First-principles data

HSE06 hybrid DFT gives Cs3GaF6 (R-3) a formation energy of -2.9 eV/atom.